Simulation summary

Crystal; Symmetry; System; Theory; Result
cubic Co1 Nb7; Im3̄m, cubic; -; hybrid DFT (HSE06); E_f 0.0 eV/atom
PtNi3SiGe; P-6m2; on the lattice of CoNi3SiGe; DFT-LDA; density of states N(E) averaged over approximately EF ± 0.2 eV 0.484 states/eV per atom
tetragonal Ag4 Mg1 Pd4; I4/mmm, tetragonal; +3% (110) biaxial strain; MACE-MPA-0 (machine-learned potential); atomic volume 17 Å3/atom
orthorhombic C3 Ge3 Si2; Fmm2, orthorhombic; -; OFR2; theoretical lowest direct band-gap energy E_dir 0.524 eV